| Formula | Symmetry | Functional | Calculated bandgap [eV] |
|---|---|---|---|
| yttrium niobium selenide YNbSe4 | I41/a, no. 88 | r2SCAN+D3(BJ)-ATM | 0.70 |
| Pt-Pd-Sn compound PtPdSn4 | P4/mmm, no. 123 | SOGGA | 0.00 |